Calculated properties

We ran transition-state theory on rev-vdW-DF2//r2SCAN+rVV10 (no better than guessing on published processes) on the initial uptake of bis(ethylcyclopentadienyl)ruthenium after the inhibitor acetylacetone (enol) (100 Pa; a layer with a one-molecule gap in each cell wherever it stays) on bare Ru(0001) vs. methylated amorphous SiO2 standing in for SiOCH, σ(Si-CH3) = 2.8 nm⁻², σ(OH) = 1.4 nm⁻² (at 10 Pa precursor) (remark: this method missed its lab check on sticking probabilities; first steps on ideal surfaces, not a film's selectivity; one patch of a glass that a learned potential made; the slab may have a lower form; this approach missed its lab check on selectivity; uptake on Ru(0001) may be too high; uptake on SiOCH may be too high) and found that its log10 of the Ru(0001)/SiOCH uptake rate ratio at 250 °C is 15.6 and its log10 of the Ru(0001)/SiOCH uptake rate ratio at 350 °C is 12.4.